[r²SCAN] W diffusion along the Rh(111)/Al-terminated α-Al2O3(0001) coincidence interface, 3:1 coincidence cell, rotation angle 30°, Al2O3 strained by -2.2% and -2.2% (remark: this method missed its lab check; an idealized interface; the cell's two interfaces act on each other across the thin layer): migration barrier of the W_Rh–V_Rh complex in the [-101] direction = 2.26 eV, migration barrier of the W_Rh–V_Rh complex in the [1-21] direction = 2.26 eV
[ωB97M-V/SMD//B3LYP-D4] TS1 for Si-O hydrolysis of Si(OH)F2-OSiH3 (SiO2 cluster model) in water, no further explicit waters, etchant at 1 mol/L, associative path; at this point: Si-O forms: WBI(Si–O_leaving) = 0.74, IAO partial charge of the central Si = 2.02 e, IAO-derived partial atomic charge on the O being displaced = -1.02 e, bond order (Wiberg) of the nascent Si–O bond = 0.20
[r2SCAN+rVV10] wurtzite-type Al0.67Sc0.33N(0001) capacitor with Ti-terminated TiN(111) electrodes at zero bias, 8 cation monolayers, minority cation in zigzag chains, rock-salt TiN adapted to the film's in-plane lattice, sharp single-domain model, top contact with its interfacial metal plane replaced by Nb, polarization pointing from the bottom interface toward the top (remark: not checked against measurements; the electrode is strained by up to 5.6%): shift of the top interface's electron barrier from the unmodified interface's = -0.15 eV
[HSE] monoclinic hafnium dioxide, lead on the hafnium site, charge -1, spin 1/2, about C1 symmetry, nucleus: Hf with 7 O at 1.99 to 2.25 Å, 3.93 Å from the atom with the most spin (remark: this charge is never the stable one; the isotropic part lacks core polarization): ¹⁷⁷Hf HFC principal value A_ii (lowest in magnitude) = 5.01 MHz, hafnium-177 hyperfine interaction tensor eigenvalue with the middle absolute value = 5.32 MHz, hafnium-177 hyperfine interaction tensor eigenvalue farthest from zero = 7.72 MHz
[r²SCAN] N on Si's site near the interface of pseudomorphic Si0.75Ge0.25 on Si(001), distance from interface 1 into the Si: 7.2 Å (remark: one site in one model; the same calculation in HSE06 missed its lab check): (0/-1) charge transition level above the VBM of Si0.75Ge0.25 = 0.41 eV
[rev-vdW-DF2] AlH2F_ads → AlHF_ads + H_ads on aluminum-terminated NiAl(100) (remark: this method puts whole depositions too far uphill): surface reaction energy ΔE, each adsorbate in its own cell = -0.12 eV
[r2SCAN+rVV10] ZrO2:Sn (Pca2₁, Sn on 6.25% of cation sites), in-plane lattice fixed to the polar phase's (001) plane at -2% biaxial strain, most stable orientation of this phase, one Zr30Sn2O64 special quasirandom structure: volume per cation site = 33.91 Å^3, mean in-plane stress (tensile positive) = -0.4 GPa
[r²SCAN] HfSiO4 in I41/amd, Si on Hf's site next to Si on Hf's site, charge -2 (remark: such values missed their lab check): O 1s XPS binding energy shift from the pristine host (initial-state approximation, one atom 1.4 Å away from the defect center) = -0.79 eV, O 1s XPS binding energy shift from the pristine host (initial-state approximation, one atom 1.5 Å away from the defect center) = -0.66 eV, O 1s XPS binding energy shift from the pristine host (initial-state approximation, one atom 2.3 Å away from the defect center) = -0.50 eV, O 1s XPS binding energy shift from the pristine host (initial-state approximation, one atom 2.4 Å away from the defect center) = 0.15 eV, O 1s XPS binding energy shift from the pristine host (initial-state approximation, one atom 2.8 Å away from the defect center) = 0.55 eV, O 1s XPS binding energy shift from the pristine host (initial-state approximation, one atom 3.0 Å away from the defect center) = -1.91 eV
[HSE06 on r2SCAN geometries] a-InGaZnO4 obtained at a quenching rate of 3 K ps⁻¹, O atom (bonded to 2 In and 2 Zn; 3.01 Å from the defect) at interstitial H (charge -1; as a hydroxyl; nearest metals Zn at 2.5 Å, In at 2.6 Å, In at 2.7 Å, In at 2.7 Å and In at 2.7 Å) (remark: such values missed their lab check; a learned potential made the glass; metals trap two of the electrons, and in HSE06 such forms are almost never as stable as charge +1; includes a lasting rearrangement of the glass): NQCC C_Q for ¹⁷O = -1.38 MHz
[HSE] c-boron nitride, complex of oxygen on the nitrogen site and silicon on the boron site, lowest-energy configuration for each charge state (remark: not checked against measurements): lowest principal elastic dipole moment at charge 0 (positive sign: defect expands the lattice) = 4.2 eV, middle principal value of the elastic dipole tensor P_ij at q = 0 (positive = expands the crystal) = 21.4 eV, largest principal value of the elastic dipole tensor in charge state 0 (positive for lattice expansion) = 42.2 eV
[LAK on r2SCAN geometries] amorphous indium-zinc oxide (2:1 In:Zn), O atom (bonded to 2 In and 2 Zn at 2.01 to 2.10 Å), non-defective cell, melt-quench realization 5 (remark: such values missed their lab check; a learned potential made the glass): NQCC C_Q for ¹⁷O = 2.14 MHz
[r2SCAN+rVV10] (101)-oriented alpha-cristobalite SiO2 with 4.9 Q3 Si-OH surface sites per nm², band of the bend of OH bonded to Si (mixed with the Si-O stretch of OH bonded to Si; the higher in wavenumber of 2 such; one mode per cell) at the reacting site before the step O-HfCl3* + NH3 → O-HfCl2(NH2)* + HCl (earlier: HfCl4 binds at O-H and loses Cl as HCl), computational cell 1.6 nm² in area (remark: such values missed their lab check in r2SCAN+rVV10): ν̃_harm = 911 cm⁻¹
[HSE06 + transition-state theory with a kT/h prefactor] O vacancy near the Al2O3/4H-SiC(0001) interface, 3.4 Å into the amorphous Al2O3 from interface 1, the Si face, (0001), of 4H-SiC against Al2O3, total charge +1, reaction: H in the O vacancy → the vacancy + H on a nearby anion (remark: one path at one site in one model; may include a change elsewhere in the stack; more than one step, with one saddle converged; not checked against measurements): order of magnitude, log10(k/s⁻¹), of the forward rate with zero-point vibrational energy correction at 125 °C = -22.1, order of magnitude, log10(k/s⁻¹), of the forward rate with zero-point vibrational energy correction at 400 °C = -7.6
[GGA-PBEsol] bare Mo(110), band of the rock of CH3 bonded to Mo and Si (the 2nd highest in wavenumber of 3 such; 2 modes per cell) at the reacting site after the step SiMe3(NMe2) → SiMe3* + NMe2*, 1.1 nm² cell (remark: not checked against measurements; the product may have lower forms): IR band intensity per simulation cell (electric field along the surface normal) = 0.4 km/mol
[RPBE//r2SCAN+rVV10] Si(110), with one F on each top Si atom, etch step (*Si)(*SiF)2SiF + NH3(g) → (*Si)(*SiF)2Si(NH2) + HF(g) (NH3 replacing F), 1.25 nm² cell (remark: r2SCAN+rVV10 missed its lab check on barriers): activation barrier relative to the adsorbed reactants = 1.03 eV, energy of the transition state with respect to the infinitely separated reactants = 0.84 eV, back-reaction barrier from an intermediate = 0.72 eV, overall activation energy (maximum energy rise from any state to any later state, desorption included) = 1.03 eV
[r2SCAN+rVV10] ClF3 adsorbed on β-Si3N4(0001) with 6.0 OH and 6.0 NH per nm², coverage 0.67 per nm², intact (remark: the surface is metastable, as it has a lower form; at best metastable, as a reacted form is lower in r2SCAN+rVV10): d_min(Cl_ads-O_surf) = 2.26 Å, min. d(H···F), H-bond with surface O-H as the donor = 1.71 Å, largest change in Cl–F bond distance upon adsorption = 0.176 Å
[r²SCAN] InGaAs2, recoiling As atom, CuAu-ordered zinc blende structure, bonded to 2 Ga and 2 In, 144-atom cell at 0 K, kicked along [-1 0.89 0.53], 12° from pointing at a bonded neighbour, on a line that passes 0.5 Å from the Ga atom 2.4 Å ahead, one trajectory after a recoil of 10.9 eV (remark: not checked against measurements): highest potential energy of any trajectory frame, referenced to the ideal crystal = 8.42 eV
[r2SCAN+rVV10] Cl-covered Ru(10-10) (6.5 Cl atoms per nm² on the terrace), etch step *RuO3 + *Cl → RuO3Cl(g) (the Ru is an adatom, and takes Cl from the terrace), periodic surface cell, 0.92 nm² in area (remark: r2SCAN+rVV10's magnetism here may be an artefact): Bader charge of the reacting Cl at the TS = -0.46 e
[PBEsol ΔSCF on r2SCAN+rVV10 geometries] adsorbate-free W(110), C atom (in C3NiO3; bonded to O and Ni) of the adsorbed product of the step Ni(CO)4 → Ni(CO)3* + CO*, adsorbed at a surface density of 0.88 × 10¹⁴ per cm² (remark: not checked against measurements; the product may have lower forms): C 1s BE shift (adsorbate-free surface WF added, ref. C bound to O and Ni in Ni(CO)4 gas) = -3.09 eV
[r²SCAN] AlAs (F-43m) with Mg on 1.56% of the Al sites (3.4×10²⁰ cm⁻³), periodic array of neutral dopants, at the undoped r2SCAN lattice, no spin-orbit coupling (remark: not checked against measurements): doped-to-undoped band velocity ratio at the Fermi surface, corrected for supercell band folding = 0.91, retained spectral weight (unfolded band, Fermi surface) = 84 %, projection of the band onto Mg atoms at the Fermi surface = 0.8 %, replaced-atom character of the undoped band at the Fermi surface = 0.3 %
[GGA-PBEsol] cobalt metal in No. 194, sheared along [-1-123] on (11-22), cell otherwise free to relax: volumetric strain at a shear strain of 1.4% = 0.0 %, volumetric strain at a shear strain of 3.5% = 0.1 %, volumetric strain at a shear strain of 7% = 0.3 %, volumetric strain at a shear strain of 10.5% = 0.7 %, volumetric strain at a shear strain of 12.2% = 0.9 %, volumetric strain at a shear strain of 14% = 1.2 %
[HSE06+D3(BJ)] an O vacancy near the interface of amorphous HfO2 on monolayer WS2, 5.1 Å into the amorphous HfO2 from interface 2, at a site bonded to 3 Hf (remark: one site in one model; the defect moves or rebonds away from this site): total spin moment in charge state +2 = 0.00 μB, d_min(Hf–Hf) across the vacancy, q = +2 = 3.41 Å
[LAK on r2SCAN geometries] amorphous In-Ga oxide (In:Ga = 1:2), Ga atom (bonded to 4 O at 1.86 to 1.94 Å), defect-free, quenched sample 6 (remark: such values missed their lab check; a learned potential made the glass): ⁷¹Ga quadrupolar coupling constant C_Q = 15.5 MHz
[G0W0@ωB97X-D3(BJ)//ωB97X-D3(BJ)] gaseous Sr(O2CH)2, name: bis(formato)strontium (remark: not checked against measurements): binding energy of occupied level 8 counted down from the HOMO, degenerate levels counted once = 30.1 eV, binding energy of occupied level 9 counted down from the HOMO, degenerate levels counted once = 33.0 eV
[PBEsol ΔSCF on r2SCAN+rVV10 geometries] clean Cu2O(111) surface, S atom (bonded to H and C, and to Cu of the surface) of intact adsorbed EtSH, adsorbed at a surface density of 0.81 × 10¹⁴ per cm² (remark: its lab check passed, but had no case like this; another termination may be more stable; the surface is metastable, as it has a lower form; less sure, as electrons probably drifted into a level that the hole pulls down): E_B(S 2p3/2) (adsorbate-free surface E_vac = 0, calibrated to one experimental line) = 169.35 eV
[r2SCAN+rVV10 on rescaled rev-vdW-DF2 geometries] interstitial O beneath the mixed Si/Ti-terminated (131) surface of C54 TiSi2, a < b < c axes, 1.4 O atoms/nm² coverage, favoured site at most 2.15 Å below the surface (remark: the same calculation in rev-vdW-DF2 missed its lab check on pure metals; run without spin, though it may be magnetic): absorption energy (O referenced to gas-phase H2O − H2, negative = exothermic) = 0.29 eV, energy with respect to surface-adsorbed O = 2.32 eV
[r²SCAN] a-InGaZnO (In:Ga:Zn = 2:3:1), O atom (bonded to 3 Ga; to 1 In and 3 Ga without the defect; 3.48 Å from the defect) at an O vacancy holding one H (charge +1; as H on metal; the missing O was bonded to 1 In, 2 Ga and 1 Zn; nearest metals Ga at 2.0 Å, Zn at 2.1 Å, In at 2.3 Å, Ga at 2.4 Å and Ga at 3.4 Å) (remark: not checked against measurements; a learned potential made the glass; includes a lasting rearrangement of the glass; without the cell's charged background, about 0.2 eV higher per unit of positive charge; with the core hole its sign may differ): initial-state ΔBE(O 1s) vs. the O mean in the defect-free film = 0.09 eV, initial-state chemical shift of the O 1s XPS binding energy from the same atom's defect-free value = -0.21 eV
[r2SCAN on HSE06 geometries] wurtzite zinc monoxide in No. 186, technetium on the zinc site, charge +3, spin 1, about C3v symmetry, nucleus: O with 4 Zn at 1.93 to 1.99 Å, 3.98 Å from the atom with the most spin, mean of 6 alike: ¹⁷O C_Q = -0.32 MHz, net spin within the atom's Voronoi cell = 0.004 electrons
[HSE] N on O's site near the interface of amorphous Al2O3 on bixbyite In2O3(001), 2.5 Å into the bixbyite In2O3 from interface 1 (remark: one site in one model; a metastable level; includes a wider rearrangement of the stack; this method missed its lab check): +3/+2 transition level above the VBM of bixbyite In2O3 = 2.07 eV, +2/+1 transition level above the VBM of bixbyite In2O3 = 1.75 eV
[rev-vdW-DF2] bilayer GaS (parallel, AbbA BccB → AbbA CaaC sliding), layers pressed together at 8 GPa, registry given from bottom to top, anions as capital letters (remark: not checked against measurements): shear DW energy (FK model) = 1.564 eV/nm, E_DW (tensile wall, FK model) = 2.519 eV/nm, Frenkel–Kontorova soliton width for a tensile wall = 2.96 nm
[PW6B95-D3(BJ)//ωB97X-D3(BJ)] the gas-phase reaction MoOCl4 + Si(OOH)(OSiH3)3 → Mo(OOSi(OSiH3)3)(OH)Cl4, second reactant: a molecular model of a hydroperoxide; surface modeled: silica (remark: not checked against measurements; the new group bends back onto the metal, which a surface may not allow): ΔH_rxn at 298 K = 17.4 kJ mol⁻¹
[HSE] cubic yttrium(III) oxide in No. 206, complex of silicon on the yttrium site and an yttrium vacancy, charge -1, spin 1/2, on the Y site with 6 O at a mean 2.28 Å and the Y site with 6 O at a mean 2.28 Å, about C1 symmetry, nucleus: Y with 6 O at 2.24 to 2.35 Å, 5.32 Å from the atom with the most spin (remark: this charge is never the stable one; the isotropic part lacks core polarization): isotropic hyperfine constant a of yttrium-89 = -0.64 MHz, axial component b of the ⁸⁹Y hyperfine tensor (where A∥ = a + 2b) = -0.18 MHz